Computed values

According to r²SCAN+rVV10 shifted to the HSE06 gap, C4H3Cl4O4Rb [P-1] has a real part of the refractive index at 589 nm with the electric field 22° off the b axis of 1.61, a principal refractive index at 589 nm (axis inclined 15° to c) of 1.64 and a refractive index at 589 nm in a direction 20° from the a axis of 1.74.
According to r2SCAN, Cu2PtS4 [Imma] has an unscreened Drude ħω_p of 2.18 eV, a lowest bare plasma energy over all polarisations of 1.62 eV, a lowest plasmon energy of 20.89 eV, a solar absorptance at zero transmittance of 57 %, a luminous transmittance of a 10 nm thick film of 32 % and a spectral width of the hyperbolic regime of 0.00 eV.
At the r²SCAN+rVV10 level, CsKNbCl6 [P-31c] shows a saturation magnetization of 0.037 T.
According to r2SCAN, Mg4Ag15In [P4/mmm] has a σ_abs/V for a small spherical nanoparticle in water at λ = 400–700 nm of 26 μm²/μm³ and a σ_abs/V for a small spherical nanoparticle in water at λ = 700–1350 nm of 0.59 μm²/μm³.
At the r²SCAN+rVV10 level, RbCuZrTe3 [P21/m] shows a rubidium 4p occupation number per atom of 6.0, a rubidium 4p band centre (filled states only, valence band top at zero) of -11.99 eV, a copper 3d occupation number per atom of 9.8, a copper 3d band centre (filled states only, valence band top at zero) of -2.70 eV, a zirconium 4d occupation number per atom of 2.8 and a tellurium 5s occupation number per atom of 1.8.
According to r²SCAN+rVV10, TlZnGaBr4 [P21/m] has an energy above the convex hull of 62 meV/atom, a crystal binding energy relative to isolated atoms of 2.70 eV atom⁻¹, a density ρ of 5.10 g/cm3 and a heat of formation with spin-orbit effects included of -0.819 eV atom⁻¹.
At the r2SCAN level, MgRh14Ir [P4/mmm] shows a resistivity–mean free path product along the worst axis of 7.05 ×10⁻¹⁶ Ω m².
According to r2SCAN, recoil-free γ-ray resonance absorption by antimony-121 in Sb5O6(PO4) [P212121] has a mean isomer shift δ with respect to InSb of -4.56 mm/s.
According to r2SCAN, ordered Zr2In0.5Al0.5 [C2/m] has an unscreened Drude ħω_p of 3.53 eV, a lowest bare plasma energy over all polarisations of 2.54 eV, a lowest plasmon energy of 15.41 eV, a solar absorptance at zero transmittance of 42 %, a luminous transmittance of a 10 nm thick film of 23 % and a spectral width of the hyperbolic regime of 0.00 eV.
According to r²SCAN+U, LiMn2F6 [C2] has a magnetic Curie temperature of 27 K, a MFA critical temperature T_c of 69 K, a Weiss temperature of 67 K, a spin-wave bandwidth of 16 meV, a magnon stiffness constant D of 5.6 meV Å² and an exchange stiffness constant A_ex of 0.19 pJ/m.
According to r2SCAN, CuGaTeS [Cc] has an absolute value of the nuclear quadrupole coupling constant of gallium of 2.63 MHz, a maximum gallium nuclear quadrupole resonance (NQR) frequency of 1.34 MHz, a principal component of the electric field gradient at the tellurium site of -29.7 ×10²¹ V/m², an asymmetry parameter of the electric field gradient at Te of 0.59, a principal component of the electric field gradient at the sulfur site of 6.93 ×10²¹ V/m² and an asymmetry parameter of the electric field gradient at S of 0.94.
At the r²SCAN+rVV10 level, Rb4Y3NpS8 [R-3m] shows a local magnetic moment on Np of 3.62 μ_B.
According to r2SCAN, Zr4Bi3 [I-43d] has a density of states at the Fermi level with spin-orbit coupling of 0.84 per eV per atom.
According to r²SCAN+rVV10, CsKPbSe2 [C2/m] has a principal component of the electric field gradient at the cesium site of -8.17 ×10²¹ V/m², an asymmetry parameter of the electric field gradient at Cs of 0.61, an absolute value of the nuclear quadrupole coupling constant of cesium of 0.678 MHz, a maximum cesium nuclear quadrupole resonance (NQR) frequency of 0.140 MHz, a principal component of the electric field gradient at the potassium site of 2.47 ×10²¹ V/m² and an asymmetry parameter of the electric field gradient at K of 0.25.
At the r2SCAN level, Fe3ZnSb8 [P2/m] shows a net magnetization of 0.06 μB/atom.
According to r2SCAN, CaCuScSeS2 [Cmcm] has an atomic volume of 20.2 A^3/atom.
According to r2SCAN, ScAuZn [P-6m2] has a spectral width of the hyperbolic regime of 0.00 eV and a mean imaginary part of the interband dielectric function from 800 to 2500 nm of 40.
At the r2SCAN level, Sr2PdZn3 [Pmm2] shows an interband part of Im ε(ω) at a photon energy of 0.5 eV of 57, an interband part of Im ε(ω) at a photon energy of 0.75 eV of 36, an interband part of Im ε(ω) at a photon energy of 1 eV of 25, an interband part of Im ε(ω) at a photon energy of 1.25 eV of 17, an interband part of Im ε(ω) at a photon energy of 1.5 eV of 12 and an interband part of Im ε(ω) at a photon energy of 2 eV of 7.3.
At the r²SCAN+U+rVV10 shifted to the HSE06 gap level, FrMoCl6 [C2/c] shows a principal refractive index at 589 nm (axis nearly normal to the ab plane) of 2.58, a refractive index at 589 nm in a direction 8° from the a axis of 2.83 and a b-axis refractive index at 589 nm of 2.91.
At the r2SCAN level, Hf2OsH2 [I4/mmm] shows a σ_abs/V for a small spherical nanoparticle in water at λ = 400–700 nm of 8.5 μm²/μm³ and a σ_abs/V for a small spherical nanoparticle in water at λ = 700–1350 nm of 5.1 μm²/μm³.
At the r2SCAN level, Mg2InSbO6 [R3] shows a G of 87.8 GPa, a Young's modulus of 224 GPa, a negative ratio of transverse to axial strain of 0.28, a density ρ of 5.65 g/cm3, a bulk modulus of 166 GPa and an elastic anisotropy index Aᵁ of 0.05. Experimentally, Mg2InSbO6 (rhombohedral Mg3TeO6 type, R-3) has a density of 5.43 g/cm³ (X-ray density).
At the r2SCAN level, Nb2FePt [P4/mmm] shows an optical reflectivity R at 450 nm of 58 %, an optical reflectivity R at 550 nm of 58 %, an optical reflectivity R at 633 nm of 60 % and an optical reflectivity R at 650 nm of 61 %.
At the r2SCAN level, Sc2Pt4GaAl [Amm2] shows a scandium 3d occupation number per atom of 1.8, a centre of gravity of the occupied Sc 3d states with respect to the Fermi energy of -2.59 eV, a platinum 5d occupation number per atom of 9.0, a centre of gravity of the occupied Pt 5d states with respect to the Fermi energy of -3.51 eV, a gallium 4s occupation number per atom of 1.2 and a centre of gravity of the occupied Ga 4s states with respect to the Fermi energy of -7.05 eV.
According to r2SCAN, Hf4Ti2C3S3 [C2/c] has a plasma frequency of 2.78 eV, an rms Fermi velocity ⟨v_F²⟩^(1/2) of 4.75 ×10⁵ m/s, a ρλ of 32.3 ×10⁻¹⁶ Ω m², a ħω_p,min of 1.89 eV, a ħω_p (max) of 3.13 eV and a ρ × λ (best axis) of 25.8 ×10⁻¹⁶ Ω m².
At the r2SCAN level, CaNi8In3 [R3m] shows a mean Bader charge on calcium atoms of 1.26 e, a mean Bader charge on nickel atoms of -0.34 e and a mean Bader charge on indium atoms of 0.47 e.
At the r2SCAN level, Sr2GaNbO6 [I4/m] shows a gallium 4s occupation number per atom of 0.5, a gallium 4s band centre (filled states only, valence band top at zero) of -6.09 eV, a gallium 4p occupation number per atom of 0.7, a gallium 4p band centre (filled states only, valence band top at zero) of -3.87 eV, a niobium 4d occupation number per atom of 2.6 and a niobium 4d band centre (filled states only, valence band top at zero) of -3.58 eV.
According to r2SCAN, NiIr2Zn [Cm] has a spectral width of the hyperbolic regime of 0.00 eV and a mean imaginary part of the interband dielectric function from 800 to 2500 nm of 65.
At the r²SCAN shifted to the HSE06 gap level, FePTe [P21/c] shows a computed absorption onset relative to the band gap of 0.20 eV, a direct optical absorption onset E_onset at 10 μm⁻¹ of 2.04 eV, a 589 nm absorption coefficient due to k-conserving transitions of 18 per μm and a photovoltaic efficiency limit of a 0.5 μm film from direct optical transitions of 21.9 %.
According to r2SCAN, recoil-free γ-ray resonance absorption by gadolinium-155 in KGdBeF6 [P21/m] has an isomer shift δ at the Gd site referred to a source embedded in SmPd3 of 0.61 mm/s, a Gd quadrupole coupling constant of 4.03 mm/s, a principal component of the electric field gradient at the gadolinium site of 9.15 ×10²¹ V/m² and an asymmetry parameter of the electric field gradient at Gd of 0.63.
According to r2SCAN, MgHfCuIn [P4mm] has an indium 5p occupation number per atom of 2.6 and a centre of gravity of the occupied In 5p states with respect to the Fermi energy of -3.05 eV.
At the HSE06 level, CsInVBr6 [P312] shows a computed minimum vertical gap between the valence and conduction bands of 2.61 eV.
At the r2SCAN level, Y2Mg [P4/mmm] shows a volume dependence of the magnetic moment, ∂ln m/∂ln V of 0.42 and a bulk modulus of 41.9 GPa.